{"formula": "bare Cu(111) versus methylated amorphous SiO₂ (a model of SiOCH), with 2.8 Si-CH₃ and 1.4 OH per nm²", "case": "initial uptake of bis(ethylcyclopentadienyl)ruthenium after the inhibitor acetic acid (100 Pa; a layer with a one-molecule gap in each cell wherever it stays, which leaves SiOCH with none), at 10 Pa precursor", "xc": "transition-state theory on r2SCAN+rVV10 (no better than guessing on published processes)", "remark": "this method missed its lab check on sticking probabilities; first steps on ideal surfaces, not a film's selectivity; one patch of a glass that a learned potential made; the limits are for a further step that takes 1 s or no time; the slab may have a lower form; this approach missed its lab check on selectivity; uptake on Cu(111) is rough; uptake on SiOCH may be too high", "lower limit of log10 of the uptake rate on Cu(111) over that on SiOCH (150 °C)": 3.7, "upper limit of log10 of the uptake rate on Cu(111) over that on SiOCH (150 °C)": 7.7}